δ′-NbN (P63/mmc) (+3% biaxial strain in the (0001) plane, other dimensions held) was studied in PBEsol (remark: without LO-TO splitting), where its highest phonon wavenumber at q = 0 (without LO–TO splitting) equals 612 cm-1. Within PBE, InGaPSb (R3m) (uniaxial strain ∥ [112̄0]: +3%) is found to have a mean atomic volume of 29.0 A^3/atom. Within LDA, AuInSe2 (P3m1) is found to have a mean atomic volume of 26.7 A^3/atom. Within B3LYP, MgBi2TiO6 (R-3) is found to have a theoretical direct gap Eg,dir of 4.134 eV. Within r2SCAN, LaH₂F (P6/mmm) (uniaxial strain ∥ [112̄0]: -2%) is found to have a mean atomic volume of 17.4 A^3/atom. Within PBE, MnVO₄ (Cmmm) (biaxially strained by +1% in the (001) plane) is found to have a net magnetization of 0.61 μB per atom. Within PBEsol, monoclinic ZrO2 (P21/c) (+1.6% biaxial strain in the (010) plane) is found to have a distance from Zr to its farthest first-shell neighbor of 2.277 angstrom and a strain perpendicular to the (010) plane of -1.405 %. Within PBE, Sr₂HfTiO₆ (P4/mmm) (under an applied pressure of 3 GPa) is found to have a mean atomic volume of 13.0 A^3/atom.